- CsNa<sub>2</sub>PuI<sub>6</sub> (space group R3): r²SCAN+rVV10 distance to the next valence band of its spin 0.13 eV, distance to the valence top of the other spin 0.80 eV
- TiWRh<sub>6</sub> (space group P-6m2): r2SCAN states at Fermi level with spin-orbit coupling 0.63 per eV per atom, cohesive energy with spin-orbit coupling 5.95 eV/atom
- SrSc<sub>2</sub>In<sub>9</sub> (space group P4/mmm): r2SCAN permittivity at 633 nm (ε1) -19, permittivity at 633 nm (ε2) 23
- Na<sub>2</sub>S<sub>2</sub>O<sub>8</sub> (space group P-1): r2SCAN mean Bader basin volume (Na) 8.9 Å³, mean Bader basin volume (S) 3.6 Å³, mean Bader basin volume (O) 16.0 Å³
- ZnIr<sub>2</sub>S<sub>4</sub> (space group Fd-3m): r²SCAN shifted to the HSE06 gap direct absorption at 589 nm 0.00 per μm, efficiency of an ideal solar cell 0.5 μm thick by direct absorption 18.7 %
- Ba<sub>2</sub>In<sub>3</sub>Bi<sub>2</sub> (space group C2/m): r²SCAN+rVV10 mean interband ε2 from 800 to 2500 nm 20
- LiTc2Br8 (space group P1): r²SCAN+rVV10 field gradient Vzz (Li) -0.051 ×10²¹ V/m², field gradient's asymmetry (Li) 0.21, quadrupole coupling size (Li) 0.049 MHz, highest NQR line (Li) 0.025 MHz
- CaIr2Ga2 (space group I4/mmm): r2SCAN colour CIELAB (L*) 75, colour CIELAB (a*) 5, colour CIELAB (b*) 0.00, colour CIELAB (C*) 5
- HfZrFe4 (space group F-43m): r2SCAN field gradient Vzz (Hf) 0.00 ×10²¹ V/m², field gradient Vzz (Zr) 0.00 ×10²¹ V/m², field gradient Vzz (Fe) -5.18 ×10²¹ V/m², field gradient's asymmetry (Fe) 0.00
- Mg<sub>2</sub>Ag<sub>5</sub> (space group C2/c): r2SCAN elastic constant (C11) 121 GPa, elastic constant (C12) 61.7 GPa, elastic constant (C13) 68.5 GPa, elastic constant (C22) 130 GPa, elastic constant (C23) 63.6 GPa, elastic constant (C33) 118 GPa
- CoMn<sub>3</sub>N<sub>4</sub> (space group I-42m): HSE06 calculated band gap 0.0 eV
- K<sub>2</sub>TeF<sub>7</sub> (space group C2/c): r²SCAN shifted to the HSE06 gap refractive index at 589 nm (nearly perpendicular to the bc plane) 1.33, refractive index at 589 nm (at 6° from c) 1.39, refractive index at 589 nm (along b) 1.43